Simulation summary

When ZnInF3 (Pm-3m) is calculated with vdW-DF-cx, the calculated smallest direct gap is 2.970 eV.
We ran evGW0@r²SCAN on BiSr2SbO6 (R-3) (under 2 GPa) and found that its calculated smallest direct gap is 4.622 eV.